DFT results

[r²SCAN] CuNi2Sb, thin film exposing the (110) face, about 10 Å thick, with Ag for the outermost Cu: density of states N(E) averaged over approximately EF ± 0.2 eV = 0.601 states/eV per atom
[PBEsol+SOC] AgNiPt4 (space group P4/mmm): net spin moment = 0.17 Bohr magnetons per atom